| Formula | Space group | Theory | Average longitudinal optical (LO) phonon energy [meV] |
|---|---|---|---|
| RbHoS2 | R-3m | r²SCAN+rVV10 and r²SCAN | 35 |
| Sr2SiSe4 | Ama2 | r²SCAN+rVV10 and r²SCAN | 21 |
| SnBSe3 | P1 | r²SCAN+rVV10 and r²SCAN | 15 |
| Sr3AlAs3 | Cmce | r²SCAN+rVV10 and r²SCAN | 24 |
| HoScS3 | Pnma | r²SCAN | 40 |
| clausthalite (PbSe) | - | r²SCAN+rVV10 and r²SCAN | 18 |
| MgCd2S3 | Cmc2_1 | r²SCAN | 39 |
| beta-Na2S2 | P6_3/mmc | r²SCAN | 28 |
| MgSb2O6 | P4_2/mnm | r²SCAN | 78 |
| La2InAlO6 | P2_1/c | r²SCAN | 66 |
| BiCuOSe | P4/nmm | r²SCAN | 28 |
| As2Se3 | P-3m1 | r²SCAN+rVV10 and r²SCAN | 21 |
| MgCdS2 | Pna2_1 | r²SCAN | 41 |
| ZnAl2Te2Se2 | P1 | r²SCAN+rVV10 and r²SCAN | 34 |
| γ-In2Se3 | P61 | r²SCAN+rVV10 and r²SCAN | 21 |
| CaZn2P2 | P-3m1 | r²SCAN | 40 |
| Ba3Al2P4 | Pnma | r²SCAN+rVV10 and r²SCAN | 29 |
| Sr4PdO6 | R-3c | r²SCAN | 48 |
| PbSb2Te4 | R-3m | r²SCAN+rVV10 and r²SCAN | 15 |
| K3Ag3As2 | R-3m | r²SCAN+rVV10 and r²SCAN | 16 |
| GaSiSe | R-3m | r²SCAN+rVV10 and r²SCAN | 29 |
| SrGaAsO | P6_3mc | r²SCAN | 38 |
| Sr2ZnAsP | Cmc2_1 | r²SCAN+rVV10 and r²SCAN | 26 |
| BaCaMgAs2 | Cmc2_1 | r²SCAN+rVV10 and r²SCAN | 23 |
| In3AlAs4 | P-43m | r²SCAN+rVV10 and r²SCAN | 30 |
| Ga4SbAs3 | P-43m | r²SCAN+rVV10 and r²SCAN | 34 |
| KNiIO6 | P312 | r²SCAN | 46 |
| Ba3Ca2Si2N6 | C2/c | r²SCAN | 48 |
| YWN3 | Cmcm | r²SCAN | 72 |
| α-CdP2 | - | r²SCAN | 24 |
| SrGeO3 | Pm-3m | r²SCAN | 75 |
| Ca4BiNTe | Cmcm | r²SCAN+rVV10 and r²SCAN | 34 |